DFT results

PBEsol gives $\mathrm{Cl_{O}}$ in anti-Ruddlesden-Popper Ca$_4$P$_2$O (1 in 5) (remark: doubtful: it includes the strain energy of another functional's geometry) a substitution energy of 5.06 eV.